First-principles data

a 5-layer stack of BN in Ab Ca Ab Bc Cb stacking (sites lettered from the bottom, anions in capitals) was studied in HSE06 on r2SCAN+rVV10 geometries (remark: not checked against measurements), where its difference in mean electrostatic potential at the atomic sites (layer 2 minus layer 1, counted from the bottom) equals -87.9 mV, its difference in mean electrostatic potential at the atomic sites (layer 3 minus layer 2, counted from the bottom) equals 115.0 mV, its difference in mean electrostatic potential at the atomic sites (layer 4 minus layer 3, counted from the bottom) equals 116.1 mV and its difference in mean electrostatic potential at the atomic sites (layer 5 minus layer 4, counted from the bottom) equals -18.6 mV.